Simulation summary

When the Ga_Si-Oᵢ associate in 4H-SiC (4H polytype, charge 0, spin 1/2, on the quasi-cubic site of Si, about Cs symmetry, nucleus: C with 4 Si at 1.86 to 1.90 Å, 2.83 Å from the atom with the most spin, mean of 2 alike) is calculated with hybrid DFT (HSE06), the isotropic ¹³C hyperfine coupling constant is 20.6 MHz, the axial component b of the carbon-13 hyperfine tensor (A∥ = a + 2b) is 3.79 MHz, the Voronoi atomic spin population ρ is 0.035 electrons, the atomic s spin population ρ_s (PAW sphere) is 0.004 electrons and the local p-channel spin population (PAW-sphere projection) is 0.018 electrons.